Computed values

Task: estimate the DFT-PBEsol result for the neutral Nb vacancy (V_Nb) (site 4 of 4) in Ta4Nb4AsP7 [Cm, monoclinic] (32-atom cell).
Answer: D(E) averaged from about 0.4 eV below to about 0.4 eV above EF 0.383 states/eV per atom

Q: What does HSE06+D3(BJ) give for Bi2Ge3O9 [P63/m, hexagonal]?
A: The calculated maximum bandgap in the neighbourhood of the Fermi energy is 4.527 eV and the calculated occupied-unoccupied gap is 4.527 eV.

Q: What does DFT-r2SCAN give for Li at the Sn position (Li_Sn) in pyrite-type SnO2 [Pa-3, cubic] (1 in 16)?
A: The net magnetic moment of the simulation cell (spin only) is 3 μ_B and the maximum site-projected spin moment is 0.382 μ_B.

Task: estimate the DFT-HSE06 result for Ni5AlSe2 [I4/mmm].
Answer: D(E) averaged from about 0.4 eV below to about 0.4 eV above EF 0.304 states/eV per atom

In the lab, Si (Cmcm) shows a band gap of 1.3 eV (Si24, orthorhombic, direct, approximate value).
Q: What does DFT-r2SCAN give for open-framework Si (Si24) [Cmcm, orthorhombic]?
A: The calculated maximum bandgap in the neighbourhood of the Fermi energy is 0.702 eV and the calculated occupied-unoccupied gap is 0.702 eV.

Q: What does HISS give for Zr3Ru3Ge2Si [P-62m]?
A: The calculated bandgap energy is 0.00 eV.

Task: estimate the DFT-r2SCAN result for Cs2LiAgBrCl3 [Pmm2, orthorhombic].
Answer: power reflection coefficient at 589 nm 7.731 %, real refractive index (589 nm) 1.770, extinction coefficient at 589 nm 0.000, real refractive index (193 nm) 2.182 and extinction coefficient at 193 nm 0.238

Task: estimate the DFT-PBEsol result for Pd at the Ni position (Pd_Ni) in HfCoNiIn [F-43m, cubic] (1 in 8).
Answer: energy of substitution -0.35 eV